Computed values

[r²SCAN+rVV10] strontium and molybdenum co-doped tetragonal-phase HfO₂ (P42/nmc), at 3.12% and 3.12% of cation sites, respectively, stress-free, one quasi-random Hf30SrMoO64 cell (remark: the tetragonal cell is distorted, and is tetragonal only on average): average Bader charge of Sr = 1.59 e, average Bader charge of Hf = 2.74 e, average Bader charge of Mo = 2.81 e, average Bader charge of O = -1.35 e
[r²SCAN+rVV10] vacancy-compensated Sr-doped Hf₀.₅Zr₀.₅O₂ (monoclinic, P21/c) with 6.25% Sr on cation sites and 3.12% vacancies on O sites, clamped to the polar phase's (001) plane at +2% biaxial strain, in its own lowest orientation, one quasi-random Hf15Zr15Sr2O62 cell: average Bader charge of Sr = 1.60 e, average Bader charge of Hf = 2.71 e, average Bader charge of Zr = 2.67 e, average Bader charge of O = -1.35 e